DFT results

HfZrO4 (HZO) (Pc), point defect Cu_Hf, spin-polarized, total moment 3 μB at charge state 0 and 2 μB at charge state -1; HSE06 hybrid DFT (remark: the same atoms are lower as another defect; the spin is unsure; such values missed their lab check); PL FWHM (0 K, electron capture, initial charge 0) 0.49 eV
monoclinic hafnium oxide, point defect Be_Hf, spin-polarized, total moment 1 μB at charge state -1 and 0 μB at charge state -2; HISS (remark: it has rearranged away from the named sites; one charge is never the lowest (negative U); such values missed their lab check); PL FWHM (0 K, electron capture, initial charge -1) 0.59 eV
α-quartz silica, point defect Os_Si, spin-polarized, total moment 2 μB at charge state 0 and 3 μB at charge state -1, not the lowest-energy structure but a metastable one at charge state 0; HSE06 hybrid DFT (remark: a lower electronic state was found; such values missed their lab check); PL FWHM (0 K, electron capture, initial charge 0) 0.64 eV
diamond-cubic germanium (Fd-3m), V_Ge–N_Ge complex, spin-polarized, total moment 1 μB at charge state 0 and 0 μB at charge state -1; HISS (remark: the spin is unsure; a lower electronic state was found; such values missed their lab check); PL FWHM (0 K, electron capture, initial charge 0) 0.11 eV; emission linewidth at 0 K for hole capture by the -1 charge state 0.10 eV
InGaZnO4 (P2/m), Os on Ga's site, with its cations ordered, net spin 2 μB at charge +3 and 1 μB at charge +2; DD-r²SCAN (remark: such values missed their lab check); emission linewidth at 0 K for hole capture by the +2 charge state 0.47 eV
monoclinic zirconia (P2_1/c), point defect Te_O, 3-coordinate O site, mean O–Zr bond length 2.09 Å, spin-only moments 1 μB (charge +3) and 0 μB (charge +2), charge +3 in a higher-lying local minimum; HSE06 hybrid DFT (remark: it has rearranged away from the named sites; one charge is never the lowest (negative U); such values missed their lab check); PL FWHM (0 K, electron capture, initial charge +3) 0.52 eV
cubic indium oxide, point defect Cu_In, 6-coordinate In site, mean In–O bond length 2.18 Å, spin-only moments 2 μB (charge 0) and 1 μB (charge -1), charge -1 in a higher-lying local minimum; HISS (remark: such values missed their lab check); PL FWHM (0 K, electron capture, initial charge 0) 0.49 eV
diamond cubic silicon, point defect Au_Si, spin-polarized, total moment 1 μB at charge state 0 and 0 μB at charge state -1; DD-r²SCAN (remark: the spin is unsure; such values missed their lab check); PL FWHM (0 K, electron capture, initial charge 0) 0.10 eV
beta-Si3N4 (P63/m), Mg on Si's site next to a vacancy of N, on the N site with 3 Si neighbours at a mean 1.73 Å, net spin 0 μB at charge +1 and 1 μB at charge 0; DD-r²SCAN (remark: one charge is never the lowest (negative U); such values missed their lab check); PL FWHM (0 K, electron capture, initial charge +1) 0.67 eV
wurtzite gallium nitride (P6_3mc), V_Ga–B_Ga complex, spin-polarized, total moment 2 μB at charge state -1 and 1 μB at charge state -2; HSE06 hybrid DFT (remark: such values missed their lab check); PL FWHM (0 K, electron capture, initial charge -1) 0.40 eV; emission linewidth at 0 K for hole capture by the -2 charge state 0.35 eV
4H-silicon carbide, point defect Hg_Si, h configuration on the Si sublattice, M(q = -1) = 1 μ_B, M(q = -2) = 0 μ_B; r2SCAN meta-GGA (remark: such values missed their lab check); PL FWHM (0 K, electron capture, initial charge -1) 0.33 eV; emission linewidth at 0 K for hole capture by the -2 charge state 0.28 eV
sapphire (alumina), point defect Se_O, spin-polarized, total moment 1 μB at charge state +1 and 0 μB at charge state 0; HSE06 hybrid DFT (remark: one charge is never the lowest (negative U); such values missed their lab check); PL FWHM (0 K, electron capture, initial charge +1) 0.73 eV; emission linewidth at 0 K for hole capture by the 0 charge state 0.68 eV
cubic diamond (carbon), point defect V_C, spin-polarized, total moment 0 μB at charge state +2 and 1 μB at charge state +1; HISS (remark: such values missed their lab check); PL FWHM (0 K, electron capture, initial charge +2) 0.27 eV
monoclinic gallium oxide, point defect Ga_i, spin-polarized, total moment 1 μB at charge state +2 and 0 μB at charge state +1; DD-r²SCAN (remark: one charge is never the lowest (negative U); the host also self-traps holes; such values missed their lab check); emission linewidth at 0 K for hole capture by the +1 charge state 0.58 eV
zincite (zinc oxide), point defect V_Zn, spin-polarized, total moment 2 μB at charge state 0 and 1 μB at charge state -1; DD-r²SCAN (remark: such values missed their lab check); PL FWHM (0 K, electron capture, initial charge 0) 0.45 eV
zincblende gallium arsenide (F-43m), point defect As_Ga, spin-polarized, total moment 0 μB at charge state +2 and 1 μB at charge state +1; DD-r²SCAN (remark: such values missed their lab check); PL FWHM (0 K, electron capture, initial charge +2) 0.14 eV; emission linewidth at 0 K for hole capture by the +1 charge state 0.13 eV